Simulation summary

formula	case	theory	remark	adsorption energy (negative if bound) [eV]
BCl3 adsorbed on amorphous Si2N2O with 1.7 NH2, 3.4 OH and 3.4 NH per nm²	coverage 0.85 per nm², intact	rev-vdW-DF2//r²SCAN+rVV10	not checked against measurements; one small patch, and a learned potential made the glass; the surface is metastable, as it has a lower form; a bond of the surface opens	-1.39
MoCl5/a-SiO2 with 4.1 surface Si-CH3 groups per nm²	not dissociated, surface concentration 0.69E14 cm-2	HSE06-D3//r²SCAN+rVV10	not checked against measurements; one small patch, and a learned potential made the glass	-0.71